Simulation summary

few-layer WS₂ (N = 4, stacking order AbA BcB CbC BcB), atomic planes listed from the bottom, A/B/C for anions and a/b/c for cations by r2SCAN+rVV10 -> lattice const. (fixed to the 1L value) 3.173 angstrom
4-layer MoS₂ van der Waals homostructure in AbA-CaC-AcA-CaC registry, atomic planes listed from the bottom, A/B/C for anions and a/b/c for cations by optB86b-vdW (remark: not checked against measurements) -> lattice const. (fixed to the 1L value) 3.161 angstrom, areal binding energy per interlayer interface 25.29 meV Å⁻², ΔV (top vacuum − bottom vacuum) 58.5 mV, vertical 2D polarization (up is positive) 0.518 pC/m